Li2ScO6Cl (R-3) by MACE-MPA-0 (machine-learned potential) => elastic constant C44 81.39 GPa, Poisson's ratio (Hill average) 0.249, longitudinal speed of sound in a polycrystal 7.995 km/s, transverse speed of sound in a polycrystal 4.620 km/s, elastic Debye temperature 713.9 K
In2Ga5P3As4 (R3m) by PET-OMAD-S (machine-learned potential) => elastic constant C44 29.37 GPa, Poisson's ratio (Hill average) 0.279, Vickers hardness (empirical estimate) 5.110 GPa, longitudinal speed of sound in a polycrystal 4.709 km/s, transverse speed of sound in a polycrystal 2.606 km/s, elastic Debye temperature 303.5 K
W-Ag compound WAg5 (R32) by EAM (force field) => elastic constant C44 28.91 GPa, Poisson's ratio (Hill average) 0.354, longitudinal speed of sound in a polycrystal 3.717 km/s, transverse speed of sound in a polycrystal 1.768 km/s, elastic Debye temperature 229.0 K
HgZn7S4Se4 (P3m1) by PET-OMat-S (machine-learned potential) => elastic constant C44 24.73 GPa, Poisson's ratio (Hill average) 0.296, longitudinal speed of sound in a polycrystal 4.359 km/s, transverse speed of sound in a polycrystal 2.348 km/s, elastic Debye temperature 275.7 K
Rh-Ni-In compound Rh2NiIn4 (I4/mmm) by SevenNet-0 (machine-learned potential) => elastic constant C44 31.38 GPa, Poisson's ratio (Hill average) 0.400, longitudinal speed of sound in a polycrystal 3.983 km/s, transverse speed of sound in a polycrystal 1.627 km/s, elastic Debye temperature 206.6 K
barium strontium gallium oxide BaSr2GaO (P4/mmm) by SevenNet-0 (machine-learned potential) => elastic constant C44 20.68 GPa, Poisson's ratio (Hill average) 0.278, longitudinal speed of sound in a polycrystal 3.951 km/s, transverse speed of sound in a polycrystal 2.191 km/s, elastic Debye temperature 235.9 K
cesium lithium sulfide CsLiS (R-3m) by PET-OMAD-S (machine-learned potential) => elastic constant C44 25.54 GPa, Poisson's ratio (Hill average) 0.160, longitudinal speed of sound in a polycrystal 3.423 km/s, transverse speed of sound in a polycrystal 2.179 km/s, elastic Debye temperature 226.5 K
GaAl6As5P2 (R3m) by PET-MAD-S 1.6 (machine-learned potential) => elastic constant C44 36.54 GPa, Poisson's ratio (Hill average) 0.254, Vickers hardness (empirical estimate) 6.292 GPa, longitudinal speed of sound in a polycrystal 5.948 km/s, transverse speed of sound in a polycrystal 3.416 km/s, elastic Debye temperature 401.9 K
Mn4HgSTe4 (R3m) by MACE-MPA-0 (machine-learned potential) (remark: not the ground state) => elastic constant C44 10.36 GPa, Poisson's ratio (Hill average) 0.348, longitudinal speed of sound in a polycrystal 3.290 km/s, transverse speed of sound in a polycrystal 1.587 km/s, elastic Debye temperature 167.8 K
BaCa3Pd (I4mm) by PET-OMat-S (machine-learned potential) => elastic constant C44 8.65 GPa, Poisson's ratio (Hill average) 0.254, longitudinal speed of sound in a polycrystal 3.220 km/s, transverse speed of sound in a polycrystal 1.849 km/s, elastic Debye temperature 178.7 K
Ga4PAs3 (I-42m) by PET-OMAD-S (machine-learned potential) => elastic constant C44 50.47 GPa, Poisson's ratio (Hill average) 0.258, Vickers hardness (empirical estimate) 5.843 GPa, longitudinal speed of sound in a polycrystal 4.852 km/s, transverse speed of sound in a polycrystal 2.770 km/s, elastic Debye temperature 327.1 K
strontium palladium bromide SrPdBr6 (R-3) by PET-MAD-S 1.6+D3(BJ) (machine-learned potential) => elastic constant C44 12.33 GPa, Poisson's ratio (Hill average) 0.347, longitudinal speed of sound in a polycrystal 2.982 km/s, transverse speed of sound in a polycrystal 1.442 km/s, elastic Debye temperature 155.8 K
In4Al2P3Sb3 (P3m1) by PBEsol => elastic constant C44 23.93 GPa, Poisson's ratio (Hill average) 0.292, Vickers hardness (empirical estimate) 4.094 GPa, longitudinal speed of sound in a polycrystal 4.392 km/s, transverse speed of sound in a polycrystal 2.379 km/s, elastic Debye temperature 260.1 K
PrAuSi (P63mc) by PET-OMat-S (machine-learned potential) (remark: doubtful) => elastic constant C44 43.93 GPa, Poisson's ratio (Hill average) 0.295, longitudinal speed of sound in a polycrystal 4.017 km/s, transverse speed of sound in a polycrystal 2.167 km/s, elastic Debye temperature 253.9 K
RbLiCdS2 (I-4m2) by PET-MAD-S 1.6+D3(BJ) (machine-learned potential) => elastic constant C44 9.91 GPa, Poisson's ratio (Hill average) 0.268, longitudinal speed of sound in a polycrystal 3.623 km/s, transverse speed of sound in a polycrystal 2.038 km/s, elastic Debye temperature 235.1 K
Ag2LiSbTe4 (I-42m) by PET-OMAD-S (machine-learned potential) => elastic constant C44 18.19 GPa, Poisson's ratio (Hill average) 0.337, longitudinal speed of sound in a polycrystal 3.095 km/s, transverse speed of sound in a polycrystal 1.534 km/s, elastic Debye temperature 161.4 K
Ta-W compound TaW6 (R-3m) by EAM (force field) => elastic constant C44 138.8 GPa, Poisson's ratio (Hill average) 0.289, longitudinal speed of sound in a polycrystal 5.046 km/s, transverse speed of sound in a polycrystal 2.747 km/s, elastic Debye temperature 361.3 K
SrGeSSe (P4/mmm) by PET-OMat-S (machine-learned potential) => elastic constant C44 18.58 GPa, Poisson's ratio (Hill average) 0.265, longitudinal speed of sound in a polycrystal 4.538 km/s, transverse speed of sound in a polycrystal 2.567 km/s, elastic Debye temperature 286.1 K
Cd2Zn3SSe4 (R3m) by PET-OMat-S+D3(BJ) (machine-learned potential) => elastic constant C44 18.07 GPa, Poisson's ratio (Hill average) 0.338, longitudinal speed of sound in a polycrystal 4.059 km/s, transverse speed of sound in a polycrystal 2.010 km/s, elastic Debye temperature 231.9 K
lutetium nickel fluoride LuNiF6 (R-3) by PET-OMat-S (machine-learned potential) => elastic constant C44 45.38 GPa, Poisson's ratio (Hill average) -0.041, longitudinal speed of sound in a polycrystal 3.406 km/s, transverse speed of sound in a polycrystal 2.456 km/s, elastic Debye temperature 320.2 K
magnesium indium selenide Mg3In2Se6 (R3) by PBEsol => elastic constant C44 13.17 GPa, highest zone-centre vibration of the computed cell 327.8 cm⁻¹, Poisson's ratio (Hill average) 0.305, longitudinal speed of sound in a polycrystal 3.365 km/s, transverse speed of sound in a polycrystal 1.781 km/s, elastic Debye temperature 196.2 K
MgZn4S4Te (R3m) by MACE-MPA-0 (machine-learned potential) => elastic constant C44 18.79 GPa, Poisson's ratio (Hill average) 0.322, longitudinal speed of sound in a polycrystal 4.626 km/s, transverse speed of sound in a polycrystal 2.372 km/s, elastic Debye temperature 280.1 K
La-Pt-Ga compound LaPt2Ga (R-3m) by PET-OMAD-S (machine-learned potential) => elastic constant C44 13.49 GPa, Poisson's ratio (Hill average) 0.395, longitudinal speed of sound in a polycrystal 3.313 km/s, transverse speed of sound in a polycrystal 1.382 km/s, elastic Debye temperature 169.9 K
In5AlSb3As3 (P3m1) by PET-OMat-S (machine-learned potential) => elastic constant C44 19.03 GPa, Poisson's ratio (Hill average) 0.292, Vickers hardness (empirical estimate) 3.078 GPa, longitudinal speed of sound in a polycrystal 3.668 km/s, transverse speed of sound in a polycrystal 1.987 km/s, elastic Debye temperature 208.1 K
Ag-Zr-Ru-Rh compound AgZrRuRh (F-43m) by HSEsol => elastic constant C44 83.81 GPa, Poisson's ratio (Hill average) 0.373
sodium silver thallium bromide Na2AgTlBr6 (R3) by HISS => elastic constant C44 5.19 GPa, highest zone-centre vibration of the computed cell 161.8 cm⁻¹, Poisson's ratio (Hill average) 0.390, longitudinal speed of sound in a polycrystal 2.568 km/s, transverse speed of sound in a polycrystal 1.090 km/s, elastic Debye temperature 118.6 K
potassium lithium zirconium fluoride KLiZrF6 (P312) by PET-MAD-S 1.6 (machine-learned potential) => elastic constant C44 16.64 GPa, Poisson's ratio (Hill average) 0.284, longitudinal speed of sound in a polycrystal 4.139 km/s, transverse speed of sound in a polycrystal 2.274 km/s, elastic Debye temperature 300.0 K
gallium scandium nitride GaSc4N5 (I-4) by PET-MAD-S 1.6 (machine-learned potential) => elastic constant C44 71.26 GPa, highest zone-centre vibration of the computed cell 602.9 cm⁻¹, Poisson's ratio (Hill average) 0.360, longitudinal speed of sound in a polycrystal 7.250 km/s, transverse speed of sound in a polycrystal 3.394 km/s, elastic Debye temperature 473.9 K
Ag-Cu-Al compound Ag4CuAl5 (P-6m2) by MACE-MPA-0 (machine-learned potential) => elastic constant C44 26.51 GPa, Poisson's ratio (Hill average) 0.344, longitudinal speed of sound in a polycrystal 4.260 km/s, transverse speed of sound in a polycrystal 2.078 km/s, elastic Debye temperature 274.8 K
Mn3Mg2STe4 (R3m) by SevenNet-l3i5 (machine-learned potential) (remark: not the ground state) => elastic constant C44 11.53 GPa, Poisson's ratio (Hill average) 0.347, longitudinal speed of sound in a polycrystal 3.729 km/s, transverse speed of sound in a polycrystal 1.803 km/s, elastic Debye temperature 192.8 K
Ti2NbSi2 (P4/mbm) by SevenNet-l3i5 (machine-learned potential) => elastic constant C44 92.84 GPa, Poisson's ratio (Hill average) 0.282, longitudinal speed of sound in a polycrystal 7.199 km/s, transverse speed of sound in a polycrystal 3.968 km/s, elastic Debye temperature 525.8 K
Ti-Ru-Cu compound Ti3Ru4Cu (R-3m) by PET-MAD-S 1.6 (machine-learned potential) => elastic constant C44 90.91 GPa, Poisson's ratio (Hill average) 0.313, longitudinal speed of sound in a polycrystal 5.582 km/s, transverse speed of sound in a polycrystal 2.912 km/s, elastic Debye temperature 402.4 K